Computed values

A surface C atom (bonded to H and 3 Si; level with the adsorbate-free surface's top heavy atom) beside reacted MeOH (split into CH3O (on Si) and H (on C)) on 4H-SiC slab with a bare (11-20) face (surface coverage 0.93 nm⁻²) was studied in HSE06 ΔSCF on r2SCAN+rVV10 geometries (remark: other products may be lower), where its BE(C 1s) relative to E_vac of the surface prior to adsorption (single-line experimental calibration) equals 288.90 eV and its binding energy offset of the carbon 1s photoemission peak from the substrate's own peak equals 1.01 eV.

Within RPBE on rescaled rev-vdW-DF2 geometries, upward diffusion of subsurface chlorine at the Ni/Si-terminated (111) facet of NiSi (axes b < a < c, 1.3 Cl atoms/nm², from its most stable site 2.15 to 4.3 Å deep to that on the surface) (remark: not checked against measurements; a whole plane shifted sideways, so it may depend on the slab's size; metastable, as a structure with a displaced host atom lies over 1 eV lower; the saddle leads to a state with a displaced host atom) is found to have an overall activation barrier Ea (not ZPE-corrected) of 0.02 eV.

Within r2SCAN with semicore states, an O atom (bonded to 2 In and 1 Ga at 1.85 to 2.16 Å) in amorphous In-Ga-Zn oxide (In:Ga:Zn = 1:3:2) (defect-free, quenched sample 8) (remark: such values missed their lab check; a learned potential made the glass) is found to have a nuclear quadrupole coupling constant C_Q of ¹⁷O of 4.87 MHz.

An O atom (in C4H10O3P; bonded to P, and to Hf of the surface) of reacted BuPO3H2 (split into C4H10O3P (on Hf) and H (on O)) on amorphous HfO2 with 6.7 OH per nm² (coverage 0.42 per nm²) was studied in r2SCAN+rVV10 (remark: one small patch, and a learned potential made the glass; other products may be lower), where its internuclear distance of the oxygen-phosphorus bond equals 1.54 Å, its O(adsorbate)-Hf(surface) bond distance equals 2.06 Å and its height relative to the topmost heavy atom of the surface before adsorption equals -1.1 Å.

A cobalt-on-zirconium substitution in monoclinic ZrO2 (charge -2, spin 3/2, about C1 symmetry, nucleus: O with 2 Zr at 1.97 to 2.09 Å and 1 Co at 2.06 Å, 2.06 Å from the atom with the most spin) was studied in HSE06, where its ¹⁷O A_iso equals -12.6 MHz, its anisotropic part b of the ¹⁷O hyperfine interaction (A∥ = a_iso + 2b) equals -2.28 MHz, its CQ(¹⁷O) equals 0.53 MHz, its quadrupolar asymmetry parameter ηQ equals 0.70, its integrated spin magnetization in the atom's Voronoi volume equals 0.040 electrons and its spin-up minus spin-down s occupation in the atom's PAW sphere equals 0.004 electrons.

Within ωB97X-V, the reactant complex of the gas-phase ligand exchange NiH(tmeda)Cl + BH3 → NiH2(tmeda) + BH2Cl (triplet; tmeda: tetramethylethylenediamine) is found to have a B-Cl bond distance (bond that forms during the reaction) of 3.80 Å and a boron-chlorine bond order from Mayer analysis for the bond that the reaction forms of 0.03.

the reaction Mo(CH2CHCH2)Cp(CO)2* → Mo(cyclo[CCHCHCHCH])(CH2CHCH2)(CO)2* + H* on Mo(110) precovered with 11.4 O per nm² (simulation cell of 1.75 nm² in the surface plane) was studied in optB88-vdW//rev-vdW-DF2 (remark: the same calculation in rev-vdW-DF2 missed its lab check on clean surfaces' barriers; the layer rearranges into a higher form than its reference, and a lower one may exist; the layer has a lower arrangement that the search missed), where its ETS − EIS, with the adsorbed reactant as initial state equals 1.82 eV.

A phosphorus-on-nitrogen substitution next to interstitial hydrogen in wurtzite GaN (overall spin moment 1 μB when the defect charge is 0, 0 μB when it is -1, metastable arrangement when it is -1) was studied in HISS (remark: one charge is never the lowest (negative U); such values missed their lab check), where its lattice relaxation energy in charge state 0, starting from the relaxed structure of charge state -1 equals 1.15 eV, its SHR in charge state 0, from the geometry of charge state -1 equals 25, its effective vibrational energy ħΩ of the charge 0 state along the 0/-1 configuration coordinate equals 43 meV, its lattice relaxation energy in charge state -1, starting from the relaxed structure of charge state 0 equals 1.51 eV, its SHR in charge state -1, from the geometry of charge state 0 equals 27 and its effective vibrational energy ħΩ of the charge -1 state along the 0/-1 configuration coordinate equals 55 meV.